Simulation summary

1. amorphous InGaZnO4 of low density (4.75 g/cm³), O atom (bonded to 3 In and 1 Zn; 2.90 Å from the defect) at an O vacancy (charge 0; the missing O was bonded to 2 In and 1 Ga; nearest metals In at 1.5 Å, Ga at 1.9 Å, Zn at 3.0 Å, In at 3.1 Å and Ga at 3.4 Å): r²SCAN (remark: such values missed their lab check; a learned potential made the glass; includes a lasting rearrangement of the glass; the sign means little, as η is near 1) ¹⁷O quadrupolar coupling constant C_Q 2.39 MHz, quadrupole asymmetry parameter η 0.92